| formula | symmetry | case | method | remark | Seebeck coefficient at 600 K (doping 1e+18 per cm³) [μV/K] | Seebeck coefficient at 600 K (doping 1e+19 per cm³) [μV/K] | Seebeck coefficient at 600 K (doping 1e+20 per cm³) [μV/K] | Seebeck coefficient at 600 K (doping 1e+21 per cm³) [μV/K] |
|---|---|---|---|---|---|---|---|---|
| Ag2InAlO4 | P-3m1 | holes | r2SCAN + SOC | The undoped crystal's own electrons and holes change the coefficient by 10 μV/K or more up to 10¹⁸ per cm³ at 900 K, and the second set's often at heavier doping and lower temperature too. Those values hang on the gap, and on giving electrons and holes the same relaxation time. r2SCAN usually makes a gap too narrow. HSE06 gives these bands a gap of 2.03 eV | 831 | 633 | 434 | 234 |
| chalcopyrite AgGaS2 | I-42d | holes | HSE06 + SOC | - | 694 | 497 | 308 | 147 |